| formula | symmetry | case | functional | result |
|---|---|---|---|---|
| ordered NbAs0.5P0.5 | Cm, monoclinic | -1% axial strain in the [100] direction | DFT (PBE) | strain energy 0.908 meV per atom; tension-positive uniaxial stress -1.580 GPa |
| ZrTiO4 | C2/m | -0.75% biaxial strain in the (010) plane | DFT (PBEsol) | strain energy 1.548 meV per atom; mean in-plane stress (negative in compression) -2.549 GPa |
| Mg2OsH6 | Fm-3m, cubic | (111)-plane biaxial strain: +3% | DFT (PBEsol) | strain energy 7.178 meV per atom; mean in-plane stress (negative in compression) 4.742 GPa |
| ordered AlP0.25As0.5Sb0.25 | Pmm2, orthorhombic | +1.6% axial strain in the [100] direction | DFT (PBEsol) | strain energy 1.816 meV per atom; tension-positive uniaxial stress 1.552 GPa |
| Lu2CdSe4 | Fd-3m | +0.5% biaxial strain in the (110) plane | PET-OMat-S (machine-learned potential) | strain energy 0.384 meV per atom; mean in-plane stress (negative in compression) 0.436 GPa |
| InGaPAs | Pmn21 | -2% biaxial strain in the (001) plane | PET-MAD-S 1.6+D3(BJ) (machine-learned potential) | strain energy 5.868 meV per atom; mean in-plane stress (negative in compression) -2.016 GPa |
| Sr2NbTiO6 | P4/mmm, tetragonal | (110)-plane biaxial strain: +1.5% | DFT (PBEsol) | strain energy 5.475 meV per atom; mean in-plane stress (negative in compression) 4.814 GPa |
| ordered In0.5Ga0.25Al0.25Sb | Pmm2, orthorhombic | -3% axial strain in the [010] direction | r2SCAN meta-GGA | strain energy 6.924 meV per atom; tension-positive uniaxial stress -2.322 GPa |